## MgH4O2Br2 (space group C2/m)
HSE06 hybrid DFT results
calculated min. direct gap: 5.694 eV

## KO$_{6}$SrTi$_{2}$ (space group P4/mmm, tetragonal)
HSE06 hybrid DFT results
electronic DOS in a window of about ±0.2 eV centered on the Fermi energy: 0.363 states/eV per atom

## GeLi$_{2}$S$_{4}$Zn (space group I$\bar{4}$2m, tetragonal)
DFT (PBEsol) results
remark: without LO-TO splitting
maximum zone-center phonon frequency (no LO-TO splitting): 403 cm^-1

## ZnSnP2 (space group P-4m2), +0.8% biaxial strain in the (001) plane
HSE06 hybrid DFT results
calculated min. direct gap: 1.357 eV
measured: unstrained ZnSnP2 (I-42d): band gap = 1.62 eV